Computed values

formula, symmetry, theory, magnetization M [μB per atom]
Mg3Al2Se6, R-3m, hybrid DFT (HSE06), 0.00
Ge2 Mn2 Th1, "I4/mmm, #139", DFT (r2SCAN), 0.00
La3 O1 Sc1, "Pm3̄m, #221", r2SCAN+rVV10, 0.00
Ge1 Te3 Y4, "Cmmm, #65", r2SCAN+rVV10, 0.00